BaLaAgBr6 (space group #174) by r2SCAN, of the electrons alone, at long wavelengths => optical birefringence 0.028, real part of the refractive index 2.030
Sr2FeH5F (space group I4mm) by r2SCAN+rVV10 => atomic volume 11.2 A^3/atom
LuAuO2 (space group #166) by r2SCAN+rVV10 => magnetization M 0.00 μB per atom
Lu3Al (space group #221) by isotropic Eliashberg theory in PBEsol => isotropic Eliashberg Tc 0.2 K
BiCr3S6 (space group #12) by r2SCAN+rVV10 => DOS effective mass of electrons mde 1.34 m_e, lightest principal electron mass 0.12 m_e, largest principal value of the conduction-band effective mass tensor 5.06 m_e, vertical energy gap from the conduction band edge to the next band up 0.39 eV, density of states effective mass of holes mdh 0.96 m_e, effective hole mass mh* along the direction of smallest mass 0.32 m_e
NaAlP2S6 (space group P-31c) by hybrid DFT (HSE06) => computed direct band gap 3.91 eV
AgZn2InSe4 (space group I-4) by hybrid DFT (HSE06) => computed direct band gap 1.40 eV
CaPbTi2O6 (space group R3) by HSE06 with spin-orbit coupling => computed band-gap energy 3.38 eV
B2 TaRu by DFT (r2SCAN) => mass density 14.84 g/cc, energy above the convex hull of competing phases 98 meV atom⁻¹, cohesive energy per atom 7.46 eV atom⁻¹, electronic density of states at the Fermi level N(EF) 0.99 per eV per atom [measured: TaRu (L1_0, P4/mmm): density 14.83 g/cm³]
Tc2Os7C (space group #194) by DFT (r2SCAN) => atomic volume 13.2 A^3/atom
LiIn2PS2 (space group #119) by r2SCAN+rVV10 => atomic volume 23.4 A^3/atom
Co2Os3Ir4C (space group #164) by DFT-PBEsol => atomic volume 12.4 A^3/atom
Nb3Ru5B2 (space group P4/mbm) by DFT (r2SCAN) => magnetization M 0.00 μB per atom
Ca5P8 (space group #12) by evGW0 => computed band-gap energy 2.30 eV
β-stannous sulfide by HSE06+D3 => computed band-gap energy 0.32 eV [measured: SnS (orthorhombic distorted rocksalt): band gap 1.1 eV]
BaMgGa (space group #189) by DFT (r2SCAN) => formation energy -0.30 eV atom⁻¹
Li2HgSe2 (space group C2/m) by r2SCAN+rVV10 => formation energy -0.92 eV atom⁻¹
RbTiO2(OH) (space group #40) by DFT (r2SCAN) => mass density 3.26 g/cc, energy above the convex hull of competing phases 36 meV atom⁻¹, cohesive energy per atom 5.13 eV atom⁻¹
CsCl-type MgTl by r2SCAN+rVV10 => magnetization M 0.00 μB per atom
SrCu2Ga (space group #166) by DFT (r2SCAN) => mass density 5.70 g/cc, energy above the convex hull of competing phases -19 meV atom⁻¹, cohesive energy per atom 3.38 eV atom⁻¹, electronic density of states at the Fermi level N(EF) 0.45 per eV per atom
Na2ZnSnS4 (space group #121) by r2SCAN+rVV10 => isochoric thermal pressure coefficient γV at room temperature from r²SCAN 3.01 MPa/K, adiabatic barocaloric coefficient dT/dp at room temperature from r2SCAN with van der Waals corrections 14.0 K/GPa
sodium bismuth tetrafluoride (space group #123) by DFT (r2SCAN) => atomic volume 14.2 A^3/atom
Mg2HfAl5B4 (space group #187) by DFT (r2SCAN) => mass density 4.05 g/cc, cohesive energy per atom 4.61 eV atom⁻¹, electronic density of states at the Fermi level N(EF) 0.294 per eV per atom
NiF3 (space group R-3) by derived from harmonic phonons (r2SCAN+U, with PBE+U's Born charges) => CV/V (r2SCAN+U, harmonic, T = 298 K) 3.05 MJ/(m³·K)